| Formula | Case | Functional | Remark | Result |
|---|---|---|---|---|
| In-Ga-O in the amorphous phase (In:Ga at. ratio 2:1) | O atom (bonded to 2 In and 2 Ga; to 2 In and 1 Ga without the defect; 3.33 Å from the defect) at interstitial H (charge -1; as H on metal; nearest metals In at 1.7 Å, Ga at 2.6 Å, In at 2.8 Å, In at 3.0 Å and In at 3.4 Å) | r²SCAN | such values missed their lab check; a learned potential made the glass; usually not the lowest form at this charge; includes a lasting rearrangement of the glass | quadrupole coupling C_Q of ¹⁷O 1.93 MHz; field-gradient asymmetry η 0.68 |
| the reaction SiH3CH3* → SiH2CH3* + H* on Ni-terminated δ-Ni2Si(100) (axes b < a < c) precovered with 2.9 PF3 per nm² | 1.05 nm² cell | RPBE//rev-vdW-DF2 | not checked against measurements; it may split as it lands; the layer rearranges into a higher form than its reference, and a lower one may exist | reaction energy (each species adsorbed separately) -0.20 eV |
| Mg/Si co-substituted wurtzite Al<sub>0.67</sub>Sc<sub>0.33</sub>N with cation-site fractions of 8.33% Mg and 8.33% Si | stress-free, one quasi-random Al24Sc16Si4Mg4N48 cell, uniform polarization reversal through the layered hexagonal structure | GGA-PBEsol | the same calculation in r2SCAN+rVV10 missed its lab check; real films switch at far lower fields | intrinsic coercive field from the path's steepest slope (forward) 8.3 MV/cm; intrinsic coercive field from the path's steepest slope (backward) 9.1 MV/cm |
| bare Ru(10-10) following bromine adsorption, 2.2 × 10¹⁴ cm⁻² Br added | 0.92 nm² cell | r2SCAN+rVV10 | its electronic state is in doubt; r2SCAN+rVV10's magnetism here may be an artefact; this method missed its lab check on level shifts | work function 5.07 eV; change in work function from the unmodified surface 0.21 eV |
| the gas-phase ligand exchange Cu(dmap)2 + Zn(C2H5)2 → Cu(C2H5)(dmap) + Zn(C2H5)(dmap) | dmap: 1-dimethylamino-2-propoxide | transition-state theory with Eckart tunneling on r2SCAN-D4//ωB97X-D3(BJ) | not checked against measurements; overstated, as the saddle lies below the reactants | log10 of the rate constant in cm³ molecule⁻¹ s⁻¹ (100 °C, high-pressure limit) -14.8; log10 of the rate constant in cm³ molecule⁻¹ s⁻¹ (200 °C, high-pressure limit) -14.3; log10 of the rate constant in cm³ molecule⁻¹ s⁻¹ (300 °C, high-pressure limit) -14.6; log10 of the rate constant in cm³ molecule⁻¹ s⁻¹ (400 °C, high-pressure limit) -14.8 |
| surface reaction CH<sub>2</sub>NH* → CH<sub>2</sub>N* + H* over θ-CuAl<sub>2</sub>(101) (Al/Cu termination) | - | rev-vdW-DF2 | not checked against measurements | reaction energy (each species adsorbed separately) 0.06 eV |
| freestanding (-111)-oriented monoclinic Hf<sub>0.5</sub>Zr<sub>0.5</sub>O<sub>2</sub> (P21/c) thin film with a thickness of 6 cation layers | Hf and Zr in alternate planes, 2×1 cell, bare, doped with 1 Si for Hf per 88 Å² cell, dopants in the second cation layer | one-shot HSE06 on r2SCAN+rVV10 orbitals and geometries | not checked against measurements | solution energy (taking up α-cristobalite and giving off monoclinic HfO2) 2.314 eV per Si |
| gas-phase reaction MoCp2 + Si(OH)2(OSiH3)2 → MoH(OSi(OH)(OSiH3)2)Cp2 | second reactant: a molecular model of a geminal silanol; surface modeled: silica | r2SCAN-D4//ωB97X-D3(BJ) | not checked against measurements | reaction enthalpy at 298 K -139.3 kJ/mol |